Computed values

Task: estimate the r2SCAN+rVV10 result for Ru(EtCp)2 adsorbed on bare In0.5Ga0.5As(110) (coverage 0.51 per nm², intact) (remark: the alloy is an ordered stand-in).
Answer: shortest adsorbate–surface C–In distance 2.70 Å, largest change in C-C bond length on adsorption 0.021 Å and maximum change in Ru–C bond length upon adsorption -0.017 Å